Simulation summary

Crystal	Symmetry	System	Theory	Remark	Result
intermetallic SrCa2Cu2	Cmc21, #36	-	DFT (r2SCAN)	-	volume 29.8 Å³ per atom
TiSn2O4	P42/mbc	-	r2SCANh	-	volume 15.3 Å³ per atom
Ta2CH2	P-3m1	-	DFT (r2SCAN)	-	total magnetic moment per atom 0.00 μB/atom
Ta2NbS6	P-31m	-	vdW-DF-cx	-	total magnetic moment per atom 0.00 μB/atom
scandium titanium nitride (ScTi4N6)	C2/m, #12	-	DFT (r2SCAN)	-	density ρ 4.63 g/cc; energy relative to the most stable decomposition products 64 meV/atom; atomization energy per atom 6.46 eV/atom; N(EF) 0.21 per eV per atom
Ag2ZnSiTe4	I-4	(102) surface	r2SCAN+rVV10	a learned potential puts a cut that couldn't be used 0.08 J/m² lower	electron affinity (semilocal DFT) 4.15 eV; ionization energy (IE) calculated with a semilocal XC functional 5.25 eV
cubic titanium trialuminide	-	interstitial Ni (Ni_i)	DFT (r2SCAN)	-	Ni binding energy (one added atom) -0.96 eV; relaxation volume of one Ni interstitial 15.0 Å³; change in the cell's net magnetic moment due to a single nickel interstitial 0.00 Bohr magnetons
neodymium zinc germanide (Nd2Zn15Ge2)	R-3m, #166	(11-20) face	RPBE	relaxed again to a volume 8% larger than its try's	RPBE adsorption energy of H -0.18 eV; RPBE adsorption energy of S -2.19 eV; ΔE_H* − ΔE_S* (RPBE) 2.01 eV
BeGeAs2	I-42d, #122	-	r2SCANh	-	ΔHf -0.26 eV/atom
magnesium mercury selenide (Mg3Hg2Se5)	I-4m2, #119	-	DFT (r2SCAN)	-	volume 27.6 Å³ per atom
CdGa4Sb4Se	Cm, #8	-	hybrid DFT (HSE06)	-	volume 29.0 Å³ per atom
intermetallic La3Pd4Zn4(114) slab	Immm, #71	-	DFT-PBEsol	-	work function 3.44 eV
AsTeSe2	P1, #1	-	hybrid DFT (HSE06)	-	calculated VBM–CBM gap 0.81 eV
Li3GaF6 (lithium hexafluorogallate)	R3, #146	-	r2SCAN+rVV10	-	G 37 GPa; E 95 GPa
chalcopyrite silver gallium selenide(110) slab	I-42d, #122	-	r2SCAN+rVV10	-	surface energy per unit area 0.46 J m⁻²
bismuth cadmium titanium oxide (Bi2CdTiO6)	R3, #146	-	hybrid DFT (HSE06)	-	calculated VBM–CBM gap 3.86 eV
barium copper oxide (BaCu2O2)	I41/amd, #141	(100) face	DFT (r2SCAN)	may be polar	surface energy per unit area 0.86 J m⁻²
intermetallic Mg3Ag4Ga(11-20) slab	R-3m, #166	-	DFT (r2SCAN)	-	work function 4.23 eV
yttrium chromium molybdenum oxide (Y16CrMo15O48)	P-1, #2	-	r2SCAN+U	-	density ρ 6.22 g/cc; energy relative to the most stable decomposition products 2 meV/atom
NiIr2	Immm	(013) surface, no spin	DFT (r2SCAN)	-	surface energy per unit area 2.49 J m⁻²
intermetallic FeCo3Ga2	P4/mmm, #123	-	DFT (r2SCAN)	-	volume 11.6 Å³ per atom
tantalum vanadium oxide (TaVO4)	I41md, #109	(100) face	r2SCAN+rVV10	-	electron affinity (semilocal DFT) 4.96 eV; ionization energy (IE) calculated with a semilocal XC functional 5.41 eV
Ti2AlSi3	Amm2	-	r2SCAN+rVV10	-	density ρ 3.96 g/cc; energy relative to the most stable decomposition products 7 meV/atom; atomization energy per atom 5.24 eV/atom; N(EF) 0.33 per eV per atom
rhodium telluride (Rh3Te8)	R-3, #148	(10-11) face	r2SCAN+rVV10	-	surface energy per unit area 0.78 J m⁻²
intermetallic Li2AgIn2(01-12) slab	R-3m, #166	-	DFT (r2SCAN)	-	surface energy per unit area 0.61 J m⁻²
intermetallic CaAuIn	Pnma, #62	-	DFT (r2SCAN)	-	ΔHf -0.77 eV/atom
calcium bismuth scandium oxide (Ca2BiScO6)	P21/c, #14	neutral missing Bi atom (v_Bi)	DFT (r2SCAN)	-	total magnetic moment difference (cell with one vacancy minus perfect cell) 1 Bohr magnetons
intermetallic Ti4MoIr3	I4/mmm, #139	-	DFT (r2SCAN)	-	G 85 GPa; E 228 GPa
silver cadmium indium sulfide (AgCd2InS4)	Cm, #8	-	HSE06+D3	-	ΔHf -0.61 eV/atom
Sc4TiCo5	P4/mmm	(110) surface	DFT (r2SCAN)	-	CH4 adsorption energy ΔE_ads in the molecular state from r2SCAN -0.18 eV
NdPt3Ga2	P6/mmm	(21-32) surface	DFT (r2SCAN)	-	surface energy per unit area 1.35 J m⁻²
Cu2SnSeS2	Cmc21, #36	-	r2SCAN+rVV10	-	bulk modulus B 73 GPa